DFT results

åkermanite-type Sr2CuSi2O7, nitrogen replacing oxygen (N_O) (site 1 of 3), 3.57% N | DFT (PBEsol) | net spin moment of the cell: 5 μB | largest spin moment on one atom: 0.688 μB
huntite-type YAl3B4O12, germanium replacing boron (Ge_B) (site 1 of 2), 1 in 8 | DFT-LDA | net spin moment of the cell: 1 μB
K2HF [R-3m], neutral hydrogen vacancy (V_H), 52-atom cell | r2SCAN meta-GGA | net spin moment of the cell: 1 μB | largest spin moment on one atom: 0.018 μB
La4MnOS6 [P6_3mc], nitrogen replacing oxygen (N_O), 1 in 4 | DFT (PBEsol) (remark: not the ground state) | net spin moment of the cell: 19 μB | largest spin moment on one atom: 4.064 μB
zinc-blende CdTe [F-43m], Fe substituting for Cd, 1 in 16 | SCAN | net spin moment of the cell: 4 μB | largest spin moment on one atom: 3.396 μB
Cs2NaYCl6 [Fm-3m], sulfur replacing chlorine (S_Cl), 1 in 24 | vdW-DF2 | net spin moment of the cell: 1 μB | largest spin moment on one atom: 0.877 μB
Lu2MnSe4 [I4_1/amd], zirconium replacing lutetium (Zr_Lu), 1 in 8 | r2SCAN meta-GGA (remark: doubtful: the moment doesn't fit the electron count, so bands are partly filled on this k-mesh) | net spin moment of the cell: 20.67 μB | largest spin moment on one atom: 4.377 μB
majindeite (Mg2Mo3O8), manganese replacing magnesium (Mn_Mg) (4-fold site), 1 in 4 | HSE06 hybrid DFT | net spin moment of the cell: 5 μB
Si2CN4 [Aea2], nickel replacing silicon (Ni_Si), 12.5% Ni | r2SCAN+rVV10 | net spin moment of the cell: 4 μB | largest spin moment on one atom: 1.858 μB
fergusonite LuNbO4 [C2/c], rhenium replacing lutetium (Re_Lu), 1 in 4 | r2SCAN meta-GGA | net spin moment of the cell: 2 μB
rhombohedral KNbO3, selenium replacing niobium (Se_Nb), 1 in 9 | N12 | net spin moment of the cell: 1 μB | largest spin moment on one atom: 0.183 μB
ordered AlAs0.4Sb0.6 [R3m], neutral aluminum vacancy (V_Al) (site 1 of 5), 40-atom cell | r2SCAN+D3(BJ)-ATM | net spin moment of the cell: 1.092 μB | largest spin moment on one atom: 0.251 μB
Bi2Sb2S3Te3, lead replacing bismuth (Pb_Bi) in a sheet, 1 in 4 | DFT-LDA (remark: doubtful) | net spin moment of the cell: 0.000 μB | largest spin moment on one atom: 0.000 μB
pyrite-type CdO2, nitrogen replacing oxygen (N_O), 1 in 16 | BLYP+D3(BJ) | net spin moment of the cell: 1 μB | largest spin moment on one atom: 0.436 μB
Li3Tl2Br5 [C2/m], neutral bromine vacancy (V_Br) (site 3 of 3), 30-atom cell | DFT (PBEsol) | net spin moment of the cell: 1 μB | largest spin moment on one atom: 0.149 μB
ScInN2 [P3m1], Ca substituting for Sc (site 2 of 2), 1 in 8 | vdW-DF-cx | net spin moment of the cell: 0.978 μB | largest spin moment on one atom: 0.174 μB
B-Ta2O5 [C2/c], iridium replacing tantalum (Ir_Ta), 25% Ir | r2SCAN+D3(BJ) | net spin moment of the cell: 2 μB | largest spin moment on one atom: 0.880 μB
beta-Al2TiO5, nickel replacing aluminum (Ni_Al), 25% Ni | PBEsol+SOC | net spin moment of the cell: 1 μB | largest spin moment on one atom: 0.720 μB | largest orbital moment on one atom, in size: 0.078 μB
Ga7AlTe3Se5 [P3m1], chlorine replacing selenium (Cl_Se) (site 4 of 5), 6.67% Cl | DD-r2SCANH (remark: doubtful) | net spin moment of the cell: 1 μB
L12 TiCo3, gallium replacing cobalt (Ga_Co), 1 in 24 | DFT (PBEsol) (remark: doubtful) | net spin moment of the cell: 7.683 μB
Ba3NiGe2O8 [P-3m1], nitrogen replacing oxygen (N_O) (5-fold site), 1 in 16 | DFT (PBEsol) | net spin moment of the cell: 5 μB | largest spin moment on one atom: 1.676 μB
CoPtF6 [P-31c], chromium replacing cobalt (Cr_Co), 25% Cr | DFT-LDA | net spin moment of the cell: 11 μB | largest spin moment on one atom: 2.576 μB
Pd5Au2Cu [Pbam], nickel replacing palladium (Ni_Pd) (site 3 of 3), 1 in 20 | r2SCAN+rVV10 (remark: doubtful) | net spin moment of the cell: 1.687 μB
LiHSe [Cc], arsenic replacing selenium (As_Se), 1 in 24 | DFT (PBEsol) | net spin moment of the cell: 1 μB